* orthorhombic Cu2CdSiS2Te2 [Fmm2], Te-site Bi, 1 in 8: DFT (PBEsol) energy of substitution 1.33 eV